First-principles data

Calculations on Cr2NiGeO6 (space group R3) with r2SCAN yield a crystallographic density Dx of 5.77 g/cc, a decomposition energy (negative if stable) of 30 meV atom⁻¹ and an atomization energy per atom of 5.24 eV atom⁻¹. Calculations on Bi2NbO5 (space group P-1) with r²SCAN+rVV10 yield a net magnetization of 0.00 μ_B/atom. With r²SCAN+rVV10, we obtain for TaY2S5 (space group P-1) a cell volume per atom of 23.6 Å³/atom. With r²SCAN+U, we obtain for InFeZnO4 (space group P4/mmm) a crystallographic density Dx of 5.04 g/cc and a decomposition energy (negative if stable) of 232 meV atom⁻¹. With r²SCAN+rVV10, we obtain for CdBr2Cl3(1 0 0) (space group P-1) (remark: may be polar) an E_surf of 0.26 J/m^2. With r²SCAN+U, we obtain for ferric titanate (Fe2TiO5) (space group Pm) a bulk elastic modulus of 83 GPa. Calculations on Ga7ZnAu4 (space group P-43m) with r2SCAN yield a cell volume per atom of 18.9 Å³/atom. Calculations on MgBa3Te4 (space group Pnma) with r2SCAN yield a crystallographic density Dx of 4.75 g/cc, a decomposition energy (negative if stable) of 54 meV atom⁻¹ and an atomization energy per atom of 3.92 eV atom⁻¹. With r²SCAN+rVV10, we obtain for RuY3Sb6 (space group P21/c) a ΔHf of -0.84 eV atom⁻¹. With anisotropic Eliashberg theory in r²SCAN, we obtain for Al12Nb (space group Im-3) a superconducting transition temperature from anisotropic Eliashberg theory with the r2SCAN functional of 8.6 K. With r2SCAN, we obtain for Co2FeB(0 0 1) (space group Pnma) an E_vac − EF of 4.57 eV. Calculations on Co2ZrO4 (space group I41/a) with r2SCAN yield a ΔHf of -2.11 eV atom⁻¹.